DFT results

amorphous HfO2 with 6.7 OH per nm², reaction O-H* + HfCl4 → O-HfCl3* + HCl at a full inhibitor layer of butyl(dimethylamino)dimethylsilane (bound by SiMe2(nBu)(NMe2) + H* → SiC6H15* + C2H7N; 2.5 per nm²), 1.19 nm² cell by rev-vdW-DF2//r2SCAN+rVV10 (remark: not checked against measurements; one patch of a glass that a learned potential made; other bonds change too) → ΔE, separated reactants → adsorbed products 0.54 eV